Calculated properties

Compound & Space group & Case & Theory & Remark & Result \\
\hline
slab model of the orthorhombic Pbcn ZrO2 (010) surface (free-standing, 6 cation layers) & - & indexed with a = 5.0 Å, b = 5.6 Å, c = 5.2 Å, no adsorbates & PBEsol on r2SCAN+rVV10 geometries & not checked against measurements; the Pbcn crystal isn't quite a minimum; the film left that phase as it relaxed, and what it became depends on the search & slab energy in excess of the bulk crystal divided by the total area of both surfaces 1.116 J/m^2; energy measured from that of the bulk P21/c monoclinic structure 462.1 meV per cation; abs. face-to-face vacuum-level offset 0.00 eV \\
gaseous BH2(CO)⁺ & - & singlet, cation of: carbonyldihydridoboron & ωB97X-D3(BJ) & - & net Hirshfeld charge on the B atom 0.41 e; partial charge per H atom (Hirshfeld) 0.04 e; Hirshfeld (stockholder) charge of bound CO 0.51 e \\
wurtzite GaN & P63mc, hexagonal & molybdenum substitutional on gallium, net spin moment: 1 μB for charge +2, 2 μB for charge +1 & r²SCAN & such values missed their lab check & luminescence band width at 0 K for capture of an electron by the defect with charge +2 0.45 eV \\
cubic Y2O3 & - & zirconium substitutional on yttrium, 8a site, 6-fold coordinated by O, average neighbour distance 2.28 Å, at the chemical potentials giving the lowest formation energy, μ_Zr = -0.19 eV and μ_Y = -1.24 eV referenced to the elements & r2SCAN with HSE06 band edges & not checked against measurements & E_f(q = +1, E_F = E_VBM) -4.23 eV; E_f(q = -1, E_F = E_VBM) 6.16 eV; midgap formation energy -1.40 eV \\
clean AlN(10-10) slab & - & C atom (bonded to 3 H and Al, and to Al of the surface) of intact adsorbed AlMe2Cl, areal coverage of 1.08 per square nanometer & r2SCAN ΔSCF on r2SCAN+rVV10 geometries & not checked against measurements; at best metastable, as a reacted form is lower & C 1s binding energy shift relative to C bonded to 3 H and Al in gas-phase AlMe2Cl -0.60 eV; initial-state part of the C 1s shift (relative to C bonded to 3 H and Al in gaseous AlMe2Cl) 0.85 eV; final-state (screening) part of the C 1s shift (relative to C bonded to 3 H and Al in gaseous AlMe2Cl) -1.45 eV \\
O vacancy near the interface of amorphous SiO2 on single-layer MoS2 & - & z = 1.8 Å into a-SiO2 (z = 0 at interface 1), bonding neighbors: 2 Si & r2SCAN+rVV10 & one site in one model; shallow levels aren't counted; includes a wider rearrangement of the stack & thermodynamically stable charge state for a Fermi energy at the VBM of single-layer MoS2 2 e; most stable charge state for E_F at the CBM of single-layer MoS2 0.00 e \\
bare tungsten(110) & - & bis(tert-butylimido)bis(dimethylamido)molybdenum adsorbed on a full inhibitor layer of acetylacetone (enol) (bound by Hacac → C5H7O2* + ½ H2; 2.7 per nm²), 1.48 nm² surface unit cell & r2SCAN+rVV10 & not checked against measurements & molecular E_ads, negative for exothermic adsorption -0.90 eV \\
CH3NCH2 adsorbed on N-terminated ε-TaN(10-11) & - & - & detailed balance with unit sticking on RPBE//rev-vdW-DF2 & the same calculation in rev-vdW-DF2 missed its lab check on binding energies & log10 of the desorption rate constant in s⁻¹ at 200 °C -4.6; log10 of the desorption rate constant in s⁻¹ at 300 °C -0.7; log10 of the desorption rate constant in s⁻¹ at 400 °C 2.0 \\